Simulation summary

Within r²SCAN, In4Al4Se3S5 in Cc is found to have a B0 of 19 GPa.
Li4Sr2SbTe2Br in P3m1 was studied in r²SCAN+rVV10, where its B0 equals 24 GPa.